crystal	space group	case	theory	remark	result
LaSbP2	Cm, monoclinic	(010)-oriented surface, 7.9 Å thick	r²SCAN	doubtful: the cells may differ in a second way, such as a distortion that only some of them made, so their differences needn't come from the stated change	surface energy 0.81 J m-2
Dy2Pd2Cd	P4/mbm	(100) surface, 3.8 Å film	PBEsol+SOC	-	work function φ 3.00 eV
Rb2BaCd2Se4	C2/m, monoclinic	-	PBEsol	doubtful	directionally averaged hole effective mass (harmonic mean) 0.941 m_e
Y3RhSi3	P-1	neutral Si vacancy (next to 3 Rh, 1 Si and 5 Y), 28-atom cell, from the pure elements	HSE06	doubtful: it includes the strain energy of another functional's geometry	ΔEf 2.66 eV
TaAlN2	P3m1, trigonal	(11-20)-oriented surface, 9.3 Å thick	TASK	-	valence band maximum below the vacuum level 2.78 eV
ZnIn2GeN4	I-42m	-	r²SCAN	-	length of lattice vector a 4.775 Å; lattice constant c 9.391 Å
Au7Zn2Ga2	Imm2, orthorhombic	(010)-oriented surface, 18.5 Å thick	MACE-MPA-0 (machine-learned potential)	-	surface energy 0.48 J m-2
stannite Cu2HgSnSe4	I-42m	-	SOGGA	-	calculated electronic gap between occupied and empty levels 0.000 eV
purple plague (gold dialuminide)	-	W substituting for Al, 1/16 substitution	PBEsol	-	electronic density of states near the Fermi level (within about 0.4 eV) 0.273 states/eV per atom
Pd4AgZn5	P4/mmm, tetragonal	Pt substituting for Ag, 1/4 substitution	PET-OMat-S (machine-learned potential)	-	ΔE_sub -1.08 eV
Mn3FeAl4	P4/mmm, tetragonal	Zn substituting for Fe, 1/4 substitution	PBEsol	-	length of lattice vector a 2.775 Å; lattice constant c 13.01 Å; mean distance between the dopant and its 8 nearest neighbours 2.536 Å; per-atom volume change ΔV/V0 2.534 %
InGa3Al2Sb6	P2, monoclinic	Ge substituting for Ga (6-fold site), 1/12 substitution	PBEsol	-	electronic density of states near the Fermi level (within about 0.4 eV) 0.385 states/eV per atom
Ga7P6As	R3	-	M06	-	calculated widest gap in the density of states around EF 2.757 eV; calculated electronic gap between occupied and empty levels 2.757 eV
disodium tetraselenide (NaSe2)	I-42d, tetragonal	S substituting for Se (4-fold site), 1/32 substitution	PET-OMAD-S (machine-learned potential)	-	ΔE_sub -0.04 eV
tetragonal potassium metaniobate	-	Sb substituting for Nb, 25% Sb substitution	HSE06	doubtful	per-atom volume change ΔV/V0 -2.615 %
barium cadmium diphosphate (BaCdP2O7)	P-1, triclinic	-	r²SCAN+D3(BJ)	-	calculated widest gap in the density of states around EF 4.465 eV; calculated electronic gap between occupied and empty levels 4.465 eV
Ca3Cu4	R-3, rhombohedral	Ag substituting for Cu (site 1 of 3), 1/16 substitution	MACE-MPA-0 (machine-learned potential)	-	ΔE_sub -0.28 eV
SnPt4S7Se3	P3m1, trigonal	Bi substituting for Pt (site 3 of 4), 1/12 substitution	rev-vdW-DF2	-	ΔE_sub 1.21 eV
LiLa2FeO6	R-3, rhombohedral	Sc substituting for La, 1/8 substitution	HSE06	not the ground state; doubtful: it includes the strain energy of another functional's geometry	ΔE_sub 1.29 eV
Ca2Mg3Y	P4/mmm	In substituting for Mg (14-fold site), 1 in 12	vdW-DF-cx	doubtful: it includes the strain energy of another functional's geometry	ΔE_sub -1.14 eV
YGaI	P-3m1, trigonal	atomically thin sheet, 2 ML	rSCAN	-	work function φ 4.23 eV
Pd4Si	-	(101) slab, ~9 Å thick	vdW-DF2	-	calculated bandgap energy 0.00 eV
Ba2WO3F4	Cc	P substituting for O (site 2 of 3), 1 in 12	WC	-	total spin moment per cell 1 Bohr magnetons; maximum site-projected spin moment 0.634 Bohr magnetons
TiNiAl2	Cmcm, orthorhombic	(001)-oriented surface, 15.6 Å thick	mBEEF	doubtful: it includes the strain energy of another functional's geometry	surface energy 2.36 J m-2
YZn2Ga2	I4/mmm, tetragonal	(100)-oriented surface, 12.1 Å thick	PBEsol	doubtful: the cells may differ in a second way, such as a distortion that only some of them made, so their differences needn't come from the stated change	surface energy 1.17 J m-2
Ag4Al7	P1	Zn substituting for Ag (site 2 of 4), 1 in 12	PBEsol	doubtful	ΔE_sub 0.08 eV
BaLa3	R-3m, rhombohedral	(10-10)-oriented surface, 10.8 Å thick	PBEsol	-	surface energy 0.70 J m-2
CuAuSn	F-43m	neutral Au-on-Cu antisite, 24-atom cell, from the pure elements	HSE06	doubtful: it includes the strain energy of another functional's geometry	ΔEf 0.12 eV
In2Ga2AlSb5	I-4m2, tetragonal	(100)-oriented surface, 4.4 Å thick	r²SCAN	-	E_vac − E_CBM 3.90 eV
A15 V3Pd	-	Pt substituting for vanadium, 1/24 substitution	PBEsol	-	ΔE_sub -0.94 eV
MnPt2Zn8	Immm, orthorhombic	(010)-oriented surface, 10.5 Å thick	HSE06	not the ground state; doubtful	DOS spin polarization near EF 0.59 %
ZrF4	P21/c	(001) surface, 11.5 Å film	PBEsol	-	E_vac − E_CBM 5.06 eV